Simulation summary

## bcc Mo Σ13 (510)[001] symmetric tilt grain boundary containing Si, Γ = 1/0.76 atoms/nm²
RPBE results
remark: only its sign in r2SCAN was checked against measurements
solute-induced change in the work of separation per solute atom in the Rice-Wang model, lowest-energy site on either fracture surface (negative = embrittling): -0.66 eV